Simulation summary

At the r²SCAN+rVV10 level, a neutral Br vacancy (site 3 of 4) in MoBr3 [Pmmn] (32-atom cell, Br-rich) (remark: doubtful: it includes the strain energy of another functional's geometry) shows a formation energy of 3.44 eV.

At the HSE06 level, neutral interstitial B (B$_{\mathrm{i}}$) in tetragonal HfTiGe [I4/mmm, #139] (supercell size: 30 atoms, reference: pure elements) (remark: doubtful: it includes the strain energy of another functional's geometry) shows a formation energy of -0.73 eV.

At the r²SCAN level, the neutral Si vacancy (V$_{\mathrm{Si}}$) (next to 1 C) in orthorhombic Si$_{3}$CGe$_{2}$ [C222$_{1}$, #20] (supercell size: 24 atoms, reference: pure elements) shows a formation energy of 2.48 eV.

According to HSE06+D3(BJ), a neutral Se-on-Te antisite (site 1 of 2) in In3GaTe2Se2 [R3m] (32-atom cell, from the pure elements) (remark: doubtful: it includes the strain energy of another functional's geometry) has a formation energy of -0.47 eV.

According to MACE-MPA-0 (machine-learned potential), a neutral Mg interstitial (Mg$_{\mathrm{i}}$) in tetragonal MgY$_{5}$Sc$_{4}$ [P4/mmm, #123] (supercell size: 40 atoms, reference: pure elements) has a formation energy of 1.66 eV.

According to TM, neutral antisite As on the Pd sublattice (As$_{\mathrm{Pd}}$) (10-fold site) in trigonal Ca$_{2}$Pd$_{6}$As$_{3}$ [P31m, #157] (supercell size: 33 atoms, reference: pure elements) (remark: doubtful: it includes the strain energy of another functional's geometry) has a formation energy of 0.26 eV.

At the BEEF-vdW level, neutral antisite Ag on the Ca sublattice (Ag$_{\mathrm{Ca}}$) in tetragonal Sr$_{2}$CaAg$_{2}$ [P4/mbm, #127] (supercell size: 30 atoms, reference: pure elements) (remark: doubtful: it includes the strain energy of another functional's geometry) shows a formation energy of -0.05 eV.

According to GGA-PBEsol, neutral antisite N on the C sublattice (N$_{\mathrm{C}}$) in hexagonal VW$_{2}$CN$_{2}$ [P$\bar{6}$m2, #187] (supercell size: 24 atoms, reference: pure elements) has a formation energy of 0.02 eV.

At the SevenNet-0 (machine-learned potential) level, the neutral Se vacancy (V$_{\mathrm{Se}}$) in orthorhombic BaAl$_{2}$S$_{2}$Se$_{2}$ [Cccm, #66] (supercell size: 42 atoms, reference: pure elements) shows a formation energy of 2.93 eV.

According to vdW-DF2, neutral antisite Cu on the S sublattice (Cu$_{\mathrm{S}}$) (5-fold site) in orthorhombic KThCuS$_{3}$ [Cmcm, #63] (supercell size: 36 atoms, reference: pure elements) (remark: doubtful: it includes the strain energy of another functional's geometry) has a formation energy of 4.24 eV.

At the SevenNet-0 (machine-learned potential) level, a neutral Cu vacancy (site 4 of 5) in Cu14ZnIn [P4/mmm] (32-atom cell, from the pure elements) shows a formation energy of 1.01 eV.

According to r²SCAN, the neutral Zr vacancy (V$_{\mathrm{Zr}}$) (site 1 of 4) in rhombohedral Zr$_{7}$CrN$_{8}$ [R$\bar{3}$m, #166] (supercell size: 48 atoms, reference: pure elements) has a formation energy of 2.81 eV.

At the AM05 level, neutral antisite Co on the Se sublattice (Co$_{\mathrm{Se}}$) in cubic cobalt phosphoselenide (CoPSe) [P2$_{1}$3, #198] (supercell size: 48 atoms, reference: pure elements) (remark: doubtful: it includes the strain energy of another functional's geometry) shows a formation energy of 3.39 eV.

According to r²SCAN, the neutral Y vacancy (V$_{\mathrm{Y}}$) in trigonal Mg$_{3}$Y$_{3}$Ir$_{2}$Zn [P31m, #157] (supercell size: 27 atoms, reference: pure elements) has a formation energy of 1.85 eV.

At the r²SCAN level, the neutral Ba vacancy (V$_{\mathrm{Ba}}$) in tetragonal Ba$_{2}$Ag$_{4}$Bi$_{3}$Sb [P$\bar{4}$m2, #115] (supercell size: 30 atoms, reference: pure elements) shows a formation energy of 4.00 eV.

At the SevenNet-0 (machine-learned potential) level, the neutral In vacancy (V$_{\mathrm{In}}$) (site 2 of 3) in tetragonal Ca$_{2}$AgIn$_{8}$ [P4/mmm, #123] (supercell size: 33 atoms, reference: pure elements) shows a formation energy of 0.58 eV.

According to r²SCAN+rVV10, a neutral Ba vacancy in BaP2O4H4 [Ccce] (44-atom cell, from the pure elements) has a formation energy of 12.03 eV.

At the PET-OMat-S (machine-learned potential) level, neutral interstitial Cu (Cu$_{\mathrm{i}}$) in tetragonal RbAuC$_{2}$ [P4/mmm, #123] (supercell size: 32 atoms, reference: pure elements) shows a formation energy of 0.76 eV.

According to HSE06+D3(BJ), a neutral Hf interstitial (Hf$_{\mathrm{i}}$) in trigonal Hf$_{2}$Zr$_{2}$SSe$_{7}$ [P3m1, #156] (supercell size: 48 atoms, reference: pure elements) (remark: doubtful: it includes the strain energy of another functional's geometry) has a formation energy of -0.96 eV.

At the PET-OMat-S (machine-learned potential) level, the neutral Zr vacancy (V$_{\mathrm{Zr}}$) in orthorhombic ZrPd$_{2}$Si$_{2}$ [Cmc2$_{1}$, #36] (supercell size: 30 atoms, reference: pure elements) shows a formation energy of 3.02 eV.

According to r²SCAN, a neutral Li interstitial in Sc3Ga3Al2N8 [P-4] (32-atom cell, from the pure elements) has a formation energy of 1.52 eV.

At the PET-OMat-S+D3(BJ) (machine-learned potential) level, a neutral H interstitial in Sc5In2AlN8 [P2/m] (32-atom cell, from the pure elements) shows a formation energy of 0.92 eV.

At the r²SCAN level, the neutral In vacancy (V$_{\mathrm{In}}$) in orthorhombic InGaNAs [Pmm2, #25] (supercell size: 32 atoms, reference: pure elements) shows a formation energy of 0.76 eV.

At the AM05 level, neutral interstitial Li (Li$_{\mathrm{i}}$) in rhombohedral LaOH [R$\bar{3}$m, #166] (supercell size: 24 atoms, reference: pure elements) (remark: doubtful: it includes the strain energy of another functional's geometry) shows a formation energy of 0.72 eV.

At the PET-MAD-S 1.6 (machine-learned potential) level, a neutral Ge vacancy (site 1 of 4) in Ge2Si5 [Cm] (42-atom cell, Si-rich) shows a formation energy of 3.12 eV.

At the r²SCAN level, a neutral Mg vacancy (site 5 of 5) in Mg15Sc [P-6m2] (48-atom cell, Sc-rich) shows a formation energy of 1.06 eV.

At the GGA-PBEsol level, a neutral Hf interstitial (Hf$_{\mathrm{i}}$) in orthorhombic La$_{4}$HfZrO$_{10}$ [Amm2, #38] (supercell size: 48 atoms, reference: pure elements) shows a formation energy of 1.85 eV.

According to MS-B86bl, a neutral Sc vacancy in Mg3Sc2Au2Zn [P-4m2] (32-atom cell, from the pure elements) (remark: doubtful: it includes the strain energy of another functional's geometry) has a formation energy of 0.85 eV.

According to r²SCAN, neutral antisite Pb on the S sublattice (Pb$_{\mathrm{S}}$) in orthorhombic PbCd$_{3}$SSe$_{3}$ [Pmm2, #25] (supercell size: 32 atoms, reference: pure elements) has a formation energy of 2.71 eV.

At the HSE06 level, the neutral Ge vacancy (V$_{\mathrm{Ge}}$) (site 2 of 3) in tetragonal Ca$_{2}$Pt$_{3}$NiGe$_{4}$ [P$\bar{4}$m2, #115] (supercell size: 30 atoms, reference: pure elements) (remark: doubtful: it includes the strain energy of another functional's geometry) shows a formation energy of 1.18 eV.

At the GGA-PBEsol level, neutral antisite Sn on the Ir sublattice (Sn$_{\mathrm{Ir}}$) (site 2 of 3) in rhombohedral Sc$_{2}$Ir$_{3}$Sn$_{2}$ [R3m, #160] (supercell size: 28 atoms, reference: pure elements) shows a formation energy of 2.48 eV.

According to GGA-PBEsol, the neutral Se vacancy (V$_{\mathrm{Se}}$) (site 2 of 3) in triclinic NaPSe$_{3}$ [P$\bar{1}$, #2] (supercell size: 30 atoms, reference: pure elements) has a formation energy of 0.66 eV.